Calculated properties

When Sn-vacancy-assisted migration of Sn-site Sc in rutile stannic oxide (5- charge state) is calculated with CCSD(T) embedded in RPA+ (remark: r2SCAN's barrier changed by -0.33 eV from the smaller supercell to the larger, so it may not be converged in the cell's size; The guest and the vacancy have formal charges of one sign, so they may repel, and be kept together only by the definition; r2SCAN's value in the smaller cell, where this and the later corrections are taken, differs from the larger cell's by 0.34 eV; this method missed its lab check), the ΔEm for three-dimensional migration is 2.66 eV.
We ran r²SCAN with HSE06 band edges on substitutional N on the O site in KNa2BO3 (Pmmn) (Wyck. 4f, x/a = 0.54, y/b = 0.25, z/c = 0.66) and found that its donor level (+1/0) above Ev is 0.02 eV, its donor level (+1/0) below Ec is 4.66 eV, its acceptor level (0/−1) above Ev is 3.16 eV and its acceptor level (0/−1) below Ec is 1.52 eV.
We ran r²SCAN on the (1 0 0) surface plane of Heusler Pd2TiAl (Fm-3m) (terminated by half a plane of Pd, with TiAl beneath) and found that its surface energy per unit area is 2.09 J m-2.
We ran r²SCAN+rVV10 on the (100) surface of AuI (P42/ncm) (ending in half a plane of Au over I, from the bulk band edges) and found that its ionization potential is 5.41 eV.
We ran r²SCAN on a neutral Ge vacancy in zinc-blende GeSi (Ge-rich conditions) (remark: ends as Si on Ge's site beside a vacancy of Si) and found that its formation energy before relaxation is 4.25 eV and its variation of the total magnetic moment is 0.0 μB.
We ran r²SCAN with HSE06 band edges on interstitial O in orthorhombic calcium zirconium oxide and found that its number of unpaired spins in charge state +3 is 1, its number of unpaired spins in charge state +2 is 0.00, its number of unpaired spins in charge state +1 is 1, its number of unpaired spins in charge state 0 is 0.00 and its number of unpaired spins in charge state -2 is 0.00.
When a configurationally random alloy of Co0.5Rh1.5MnGe (Fm-3m) is calculated with r²SCAN, the mean magnitude of ms(Co) inside atomic spheres is 1.48 μB, the mean magnitude of ms(Rh) inside atomic spheres is 0.42 μB and the mean magnitude of ms(Mn) inside atomic spheres is 3.69 μB.
We ran r²SCAN with HSE06 band edges on substitutional Li on the Cd site in Mg5CdO6 (C2/m) (remark: further charges may be stable) and found that its ZPL (e⁻ capture at q = 0) is 3.91 eV, its Franck–Condon shift for electron capture at charge 0 is 1.23 eV, its avg. phonon energy (e⁻ capture at q = 0) is 64 meV, its Huang–Rhys factor (lower bound) for electron capture in the 0 charge state is 19.3, its classical barrier for nonradiative electron capture in the 0 charge state is 1.45 eV and its vertical emission energy for radiative electron capture by the 0 state is 2.67 eV.
When substitutional Si on the Zr site adjacent to substitutional Mg on the Zr site in monoclinic zirconium dioxide (P2_1/c) is calculated with HSE06 (remark: the host may rearrange around Mg_Zr–Si_Zr(+1); a lower state of Mg_Zr–Si_Zr(+1) may be missing), the spin magnetic moment in the +1 charge state is 1 μB.
When Si diffusing interstitially in zinc telluride (2+ charge state) is calculated with HSE06, the ΔEm for 3D migration is 1.28 eV.
When the (0 1 0) surface plane of Ge4TeSe3 (Pmn2_1) (terminated by 2 Ge, with 2 Se beneath) is calculated with r²SCAN+rVV10, the surface energy per unit area is 0.36 J m-2.
We ran HSE06 on Mo diffusing interstitially in rutile titania (P4_2/mnm) (6+ charge state) (remark: r2SCAN's barrier changed by +0.97 eV from the smaller supercell to the larger, so it may not be converged in the cell's size) and found that its migration energy barrier along the [1 -1 0] direction is 1.22 eV.
When the (1 0 0) surface plane of tetragonal lanthanum oxyfluoride (LaOF-terminated, with LaOF beneath) is calculated with r²SCAN, the out-of-plane displacement of outer lanthanum atoms (positive away from the slab centre) is -0.16 Å, the out-of-plane displacement of outer oxygen atoms (positive away from the slab centre) is -0.05 Å and the out-of-plane displacement of outer fluorine atoms (positive away from the slab centre) is -0.09 Å.
When the (1 1 0) surface plane of Ca2PtO4 (Pbam) (Ca-terminated, with O beneath) is calculated with r²SCAN, the surface energy per unit area is 1.59 J m-2.
When a configurationally random alloy of Ca2Ni0.5Co0.5WO6 (P2_1/c) is calculated with r²SCAN+U, the alloy mixing energy E_mix is 0.2 meV/atom, the mixing enthalpy interaction parameter is 0.008 eV per shared site, the calculated density is 6.01 g/cm^3 and the excess volume relative to Vegard's law is 0.0 %.
When the (1 1 -1) surface plane of ZrSi2O6 (C2/c) (O-terminated, with Si beneath, from the bulk band edges) is calculated with HSE06, the electron affinity χ is 2.67 eV.
We ran r²SCAN on the (10-10) surface of LaNiP (P63/mmc) (ending in half a plane of La over NiP) and found that its out-of-plane displacement of outer lanthanum atoms (positive away from the slab centre) is -0.26 Å.
When the (0 1 0) surface plane of ZrFe4Si2 (Pnnm) (terminated by half a plane of Zr, with Fe beneath) is calculated with r²SCAN, the surface energy per unit area is 2.31 J m-2.
When Si on Ga's site next to Sn on Ga's site in beta-Ga2O3 (C2/m) is calculated with HSE06, the spin magnetic moment in the +2 charge state is 0 μB.
When the (10-10) surface plane of SrMg2 Laves phase (Sr2Mg-terminated, with 2 Mg beneath) is calculated with r²SCAN, the average surface stress (fxx + fyy)/2 (positive in tension) is 0.5 N/m.
We ran r²SCAN+rVV10 on ScTeSe4 (C2/m) and found that its energy of exfoliation is 20.1 meV Å⁻², its exfoliation energy per atom is 86 meV/atom, its monolayer DOS at EF is 0.60 per eV per atom, its Φ_monolayer is 6.15 eV and its monolayer thickness between outermost atomic centers is 3.23 Å.
We ran HSE06 on a learned potential's paths on Bi migration by the interstitial mechanism in rhombohedral Bi2Se3 (R-3m) (charge: 3, path: the easiest) and found that its diffusion barrier is 1.06 eV.
We ran r²SCAN with HSE06 band edges on Mg vacancy in Mg2B24C (P-4n2) (site 2c at 0 0.5 0.25) (remark: further charges may be stable) and found that its double acceptor level (−1/−2) above Ev is 0.21 eV and its double acceptor level (−1/−2) below Ec is 3.18 eV.
When a H interstitial defect in BaTaF7 (Pa-3) is calculated with r²SCAN with HSE06 band edges, the transition level (+1/−1) above Ev is 6.14 eV and the transition level (+1/−1) below Ec is 1.93 eV.